Calculated properties

At the r2SCAN shifted to the HSE06 gap level, trigonal KBiMgF6 (P-31c) shows an onset of direct absorption at 1 per μm of 6.22 eV, a calculated onset above band gap of 0.26 eV, an onset of direct absorption at 10 per μm of 6.30 eV, a direct absorption at 589 nm of 0.00 per μm and an efficiency of an ideal solar cell 0.5 μm thick by direct absorption of 0.0 %.
According to r2SCAN+rVV10 shifted to the HSE06 gap, monoclinic Li2Sr5Cl12 (C2/m) has an onset of direct absorption at 1 per μm of 6.39 eV, a calculated onset above band gap of 0.19 eV, an onset of direct absorption at 10 per μm of 7.25 eV, a direct absorption at 589 nm of 0.00 per μm and an efficiency of an ideal solar cell 0.5 μm thick by direct absorption of 0.0 %.
At the r2SCAN+rVV10 shifted to the HSE06 gap level, tetragonal RbLi2AgBr4 (I-42m) shows an onset of direct absorption at 1 per μm of 4.48 eV, a calculated onset above band gap of 0.06 eV, an onset of direct absorption at 10 per μm of 5.54 eV, a direct absorption at 589 nm of 0.00 per μm and an efficiency of an ideal solar cell 0.5 μm thick by direct absorption of 0.0 %.
According to r2SCAN+rVV10 shifted to the HSE06 gap, monoclinic C8H5NO5 (P2_1/c) has an onset of direct absorption at 1 per μm of 3.06 eV, a calculated onset above band gap of 0.01 eV, an onset of direct absorption at 10 per μm of 3.07 eV, a direct absorption at 589 nm of 0.00 per μm and an efficiency of an ideal solar cell 0.5 μm thick by direct absorption of 4.0 %.
At the r2SCAN shifted to the HSE06 gap level, trigonal K2Ga2O(BO3)2 (P321) shows an onset of direct absorption at 1 per μm of 6.05 eV, a calculated onset above band gap of 0.35 eV, an onset of direct absorption at 10 per μm of 7.08 eV, a direct absorption at 589 nm of 0.00 per μm and an efficiency of an ideal solar cell 0.5 μm thick by direct absorption of 0.0 %.
At the r2SCAN+rVV10 shifted to the HSE06 gap level, rhombohedral KNa2YCl6 (R3) shows an onset of direct absorption at 1 per μm of 6.85 eV, a calculated onset above band gap of 0.00 eV, an onset of direct absorption at 10 per μm of 6.91 eV, a direct absorption at 589 nm of 0.00 per μm and an efficiency of an ideal solar cell 0.5 μm thick by direct absorption of 0.0 %.
At the r2SCAN+rVV10 shifted to the HSE06 gap level, trigonal Rb3Sr2CaCl9 (P-3m1) shows an onset of direct absorption at 1 per μm of 6.37 eV, a calculated onset above band gap of 0.26 eV, an onset of direct absorption at 10 per μm of 7.39 eV, a direct absorption at 589 nm of 0.00 per μm and an efficiency of an ideal solar cell 0.5 μm thick by direct absorption of 0.0 %.
At the r2SCAN shifted to the HSE06 gap level, monoclinic Bi4V2O11 (Cm) shows an onset of direct absorption at 1 per μm of 3.79 eV, a calculated onset above band gap of 0.10 eV, an onset of direct absorption at 10 per μm of 4.02 eV, a direct absorption at 589 nm of 0.00 per μm and an efficiency of an ideal solar cell 0.5 μm thick by direct absorption of 0.3 %.
According to r2SCAN+U shifted to the HSE06 gap, monoclinic AgFeF5 (C2/c) has an onset of direct absorption at 1 per μm of 2.86 eV, a calculated onset above band gap of 0.07 eV, an onset of direct absorption at 10 per μm of 3.06 eV, a direct absorption at 589 nm of 0.00 per μm and an efficiency of an ideal solar cell 0.5 μm thick by direct absorption of 6.0 %.
At the r2SCAN+rVV10 shifted to the HSE06 gap level, monoclinic C13H12O5 (P2_1) shows an onset of direct absorption at 1 per μm of 4.64 eV, a calculated onset above band gap of 0.01 eV, an onset of direct absorption at 10 per μm of 4.68 eV, a direct absorption at 589 nm of 0.00 per μm and an efficiency of an ideal solar cell 0.5 μm thick by direct absorption of 0.0 %.
At the r2SCAN shifted to the HSE06 gap level, KGdGe2O6 (C2/c) shows an onset of direct absorption at 1 per μm of 5.72 eV, a calculated onset above band gap of 0.33 eV, an onset of direct absorption at 10 per μm of 6.49 eV, a direct absorption at 589 nm of 0.00 per μm and an efficiency of an ideal solar cell 0.5 μm thick by direct absorption of 0.0 %.
According to r2SCAN+rVV10 shifted to the HSE06 gap, orthorhombic Rb2NiS2 (Immm) has an onset of direct absorption at 1 per μm of 3.23 eV, a calculated onset above band gap of 0.59 eV, an onset of direct absorption at 10 per μm of 3.96 eV, a direct absorption at 589 nm of 0.00 per μm and an efficiency of an ideal solar cell 0.5 μm thick by direct absorption of 2.0 %.
According to r2SCAN+U shifted to the HSE06 gap, trigonal CrPaSiO6 (P-31c) has an onset of direct absorption at 1 per μm of 4.03 eV, a calculated onset above band gap of 0.15 eV, an onset of direct absorption at 10 per μm of 4.77 eV, a direct absorption at 589 nm of 0.00 per μm and an efficiency of an ideal solar cell 0.5 μm thick by direct absorption of 0.0 %.
At the r2SCAN shifted to the HSE06 gap level, Ba2SrPuO6 (P21/c) shows an onset of direct absorption at 1 per μm of 3.71 eV, a calculated onset above band gap of 0.89 eV, an onset of direct absorption at 10 per μm of 4.30 eV, a direct absorption at 589 nm of 0.00 per μm and an efficiency of an ideal solar cell 0.5 μm thick by direct absorption of 1.7 %.
At the r2SCAN+rVV10 shifted to the HSE06 gap level, monoclinic KLu5S8 (C2/m) shows an onset of direct absorption at 1 per μm of 3.33 eV, a calculated onset above band gap of 0.39 eV, an onset of direct absorption at 10 per μm of 3.94 eV, a direct absorption at 589 nm of 0.00 per μm and an efficiency of an ideal solar cell 0.5 μm thick by direct absorption of 1.7 %.
At the r2SCAN+rVV10 shifted to the HSE06 gap level, K5Cl4F (I4/mmm) shows an onset of direct absorption at 1 per μm of 6.44 eV, a calculated onset above band gap of 0.13 eV, an onset of direct absorption at 10 per μm of 7.47 eV, a direct absorption at 589 nm of 0.00 per μm and an efficiency of an ideal solar cell 0.5 μm thick by direct absorption of 0.0 %.
At the r2SCAN+rVV10 shifted to the HSE06 gap level, monoclinic C10H16O2 (Cc) shows an onset of direct absorption at 1 per μm of 5.44 eV, a calculated onset above band gap of 0.15 eV, an onset of direct absorption at 10 per μm of 7.11 eV, a direct absorption at 589 nm of 0.00 per μm and an efficiency of an ideal solar cell 0.5 μm thick by direct absorption of 0.0 %.
At the r2SCAN+rVV10 shifted to the HSE06 gap level, triclinic C16H26NiO2S4 (P-1) shows an onset of direct absorption at 1 per μm of 3.44 eV, a calculated onset above band gap of 0.02 eV, an onset of direct absorption at 10 per μm of 4.10 eV, a direct absorption at 589 nm of 0.00 per μm and an efficiency of an ideal solar cell 0.5 μm thick by direct absorption of 1.1 %.
According to r2SCAN+rVV10 shifted to the HSE06 gap, C13H7F6N5 (C2/c) has an onset of direct absorption at 1 per μm of 4.12 eV, a calculated onset above band gap of 0.00 eV, an onset of direct absorption at 10 per μm of 4.15 eV, a direct absorption at 589 nm of 0.00 per μm and an efficiency of an ideal solar cell 0.5 μm thick by direct absorption of 0.0 %.
According to r2SCAN shifted to the HSE06 gap, monoclinic YTiO3Br (C2/m) has an onset of direct absorption at 1 per μm of 4.36 eV, a calculated onset above band gap of 0.00 eV, an onset of direct absorption at 10 per μm of 5.03 eV, a direct absorption at 589 nm of 0.00 per μm and an efficiency of an ideal solar cell 0.5 μm thick by direct absorption of 0.0 %.
At the r2SCAN+U shifted to the HSE06 gap level, monoclinic FrNiO2 (C2/m) shows an onset of direct absorption at 1 per μm of 3.08 eV, a calculated onset above band gap of 0.01 eV, an onset of direct absorption at 10 per μm of 3.09 eV, a direct absorption at 589 nm of 0.00 per μm and an efficiency of an ideal solar cell 0.5 μm thick by direct absorption of 3.7 %.
According to r2SCAN+U+rVV10 shifted to the HSE06 gap, tetragonal Cu2CoBr4 (I-42m) has an onset of direct absorption at 1 per μm of 2.89 eV, a calculated onset above band gap of 0.13 eV, an onset of direct absorption at 10 per μm of 2.96 eV, a direct absorption at 589 nm of 0.00 per μm and an efficiency of an ideal solar cell 0.5 μm thick by direct absorption of 5.7 %.
At the r2SCAN shifted to the HSE06 gap+SOC level, phosgenite-type lead bromocarbonate shows an onset of direct absorption at 1 per μm of 3.42 eV, a calculated onset above band gap of 0.22 eV, an onset of direct absorption at 10 per μm of 3.78 eV, a direct absorption at 589 nm of 0.00 per μm and an efficiency of an ideal solar cell 0.5 μm thick by direct absorption of 1.6 %.
At the r2SCAN shifted to the HSE06 gap level, orthorhombic potassium chlorate(VII) (KClO4) (Pnma) shows an onset of direct absorption at 1 per μm of 8.92 eV, a calculated onset above band gap of 0.92 eV, an onset of direct absorption at 10 per μm of 9.28 eV, a direct absorption at 589 nm of 0.00 per μm and an efficiency of an ideal solar cell 0.5 μm thick by direct absorption of 0.0 %.